Au2AgZn in P4/mmm, at 9 GPa; DFT-HSE06; density of states within about 0.2 eV of the Fermi level 0.232 states/eV per atom; mean Fermi velocity 12.47 10⁵ m/s
Ga6Ir2CeLa in Amm2; DFT-r2SCAN; lattice constant a 6.069 Å; lattice constant b 6.074 Å; lattice constant c 10.55 Å; density 9.240 g/cm³; mean distance to the nearest neighbour 2.597 Å; shortest distance from La to its first shell of neighbours 3.192 Å
Cu5Pd3 in Cmmm; DFT-PBEsol (remark: without LO-TO splitting); top optical phonon 251 cm-1
In4Se5S in Cm, +1.2% [010] uniaxial strain; r2SCANh; calculated smallest direct gap 1.432 eV
SnCaSSe in Pmm2; DFT-HSE06; calculated band gap 0.34 eV
Zr3Ge3Ta2C2 in Fmmm; DFT-PBEsol; transverse speed of sound in a polycrystal 2.084 km/s; elastic Debye temperature 276.1 K
In3GaPAs3 in Pmm2; DFT-HSE06; volume 26.3 Å³/atom
InYOSe2 in P4/nmm; DFT-HSE06; lowest optical phonon at the zone centre (negative if imaginary) 16.92 cm⁻¹
V3WN4 in Cmm2; HSE12+SOC; calculated band gap 0.00 eV
CuTi3Zr3Se2 in P-62m; DFT-PBEsol; energy of formation -0.75 eV/atom
PbCaTe2 in R-3m; rSCAN; mean electron mass 0.22 m_e
kesterite Cu2ZnGeS4 in I-4, +3% biaxial strain in the (110) plane; DFT-HSE06; volume 19.7 Å³/atom